ordered Hf$_{0.5}$Ti$_{0.5}$O$_2$ (space group I$\bar{4}$m2), ε$_{biax}$ = +2% in the (001) plane by DFT (PBEsol) (remark: doubtful) → min. optical phonon freq. at Γ (imag. as negative) -185.2 cm^-1
ordered Sc$_{0.25}$In$_{0.5}$Al$_{0.25}$N (space group P3m1), cell parameters taken from ScIn$_2$GaN$_4$ by PBEsol0 → computed bandgap energy 2.52 eV
KW2O4 (space group Fd-3m), at 3 GPa by r2SCAN meta-GGA → near-Fermi-level density of states (DOS, window half-width ≈ 0.4 eV) 1.067 states/eV per atom
ordered Mo$_3$Ga$_{0.5}$Al$_{0.5}$ (space group Pm$\bar{3}$) by r2SCAN meta-GGA → near-Fermi-level density of states (DOS, window half-width ≈ 0.2 eV) 0.420 states/eV per atom
ordered Si$_{0.25}$Ge$_{0.75}$C (space group P$\bar{4}$3m), -1% strain applied along the [001] axis by AM05 → hole effective mass (harmonic mean over directions) 0.505 m0
ordered In$_{0.75}$Ga$_{0.25}$N (space group P3m1) by r²SCAN+D4 (remark: doubtful: it includes the strain energy of another functional's geometry) → structural energy difference relative to the P2/m form -232.9 meV per atom
InFeO3 (space group P63/mmc), +5.4% shear strain between [0001] and [11-20] by PET-OMat-S (machine-learned potential) → energy difference ΔE with respect to the unstrained lattice 8.777 meV per atom, τ$_{shear}$ 4.268 GPa
hafnium(IV) silicate (HfSiO$_4$) (space group R$\bar{3}$m) by LDA+U → hole effective mass (harmonic mean over directions) 0.931 m0
In$_2$GaAs$_3$ (space group P3m1) by revTPSS → mean atomic volume 26.7 Å^3/atom
ordered W$_{0.5}$Mo$_{0.5}$Te$_2$ (space group P2$_1$/m), ε$_{biax}$ = -1.6% in the (001) plane by PBE+D3(BJ) → length of lattice vector a 6.200 Å, b 3.426 Å, lattice parameter c 13.79 Å, crystal density 8.976 g/cm3, mean distance to the closest neighbouring atom 2.733 Å, min. Mo–1NN distance 2.697 Å
PtNiSi (space group F$\bar{4}$3m) by SevenNet-0 (machine-learned potential) → mean atomic volume 14.2 Å^3/atom
InScZnO$_4$ (space group R3m), ε$_{biax}$ = -0.8% in the (11$\bar{2}$0) plane by DFT (PBEsol) → relative change in the (11$\bar{2}$0) interplanar spacing 0.831 %